| compound | symmetry | theory | remark | enthalpy of formation [eV atom⁻¹] |
|---|---|---|---|---|
| WVGeSi3 | Cm | optB88-vdW | - | -0.1 |
| trigonal GePb2C3 | No. 156 | LDA | doubtful: it includes the strain energy of another functional's geometry | 1.4 |
| Zr3Ti3Hg2 | R32 | vdW-DF-C09 | - | -0.4 |
| MoVSn2Se8 | P2/m | LDA | doubtful: it includes the strain energy of another functional's geometry | -0.4 |
| TlNaO | P4/nmm | PBEsol | - | -0.6 |
| trigonal Ru6CN2 | No. 149 | PBEsol | - | 0.3 |
| monoclinic NbMo2Si6 | No. 12 | PET-MAD-S 1.6 (machine-learned potential) | - | -0.5 |
| orthorhombic ordered W0.75Mo0.25Te2 | No. 25 | PBE+D3(BJ) | - | -0.1 |
| orthorhombic Au4In7Sb | No. 38 | vdW-DF2 | doubtful: it includes the strain energy of another functional's geometry | 0.1 |
| Ca2Zn5O7 | R3m | MACE-MPA-0 (machine-learned potential) | - | -1.9 |
| TaW7 | P2/m | PET-OMat-S (machine-learned potential) | - | 0.0 |
| orthorhombic ordered Ni2Ge0.5Si0.5 | No. 26 | r2SCAN | doubtful: it includes the strain energy of another functional's geometry | -0.4 |
| BaPbHf2O6 | P4/mmm | PBEsol | - | -3.1 |
| trigonal ordered Cd0.875Mg0.125Se | No. 156 | r2SCAN | - | -0.8 |
| hexagonal WReSe4 | No. 187 | rev-vdW-DF2 | - | -0.3 |
| monoclinic ordered Ge0.25Si0.75C | No. 8 | PBEsol | - | -0.1 |
| Al2PAs | Pmn21 | PET-OMat-S (machine-learned potential) | - | -0.5 |
| RuFe5Pt2 | Cmmm | r2SCAN | doubtful: it includes the strain energy of another functional's geometry | -0.1 |
| Na8Ag6Mn2O9 | P-3 | PBE+U | - | -1.1 |
| Ga4S3Se3 | P2/m | PBE+D3(BJ) | - | -0.6 |
| hexagonal Ti4AlC2Sb | No. 187 | PET-MAD-S 1.6 (machine-learned potential) | - | -0.8 |
| rhombohedral ordered Ga0.5Al1.5O3 | No. 155 | PBEsol | - | -2.8 |
| tetragonal Pb2CoCdO4 | No. 123 | r2SCAN | doubtful: it includes the strain energy of another functional's geometry | -0.9 |
| tetragonal Sr2TiNbO6 | No. 123 | PBEsol | doubtful: it includes the strain energy of another functional's geometry | -3.3 |